crystal & space group & theory & logarithmic average phonon frequency ω$_{log}$ [meV] & product λ⟨ω²⟩ of EPC constant and mean square phonon frequency [meV²] \\
\hline
Rh$_2$Fe$_2$YLaGeSi$_3$ & P4mm & DFT (PBEsol) & 20.5 & 139 \\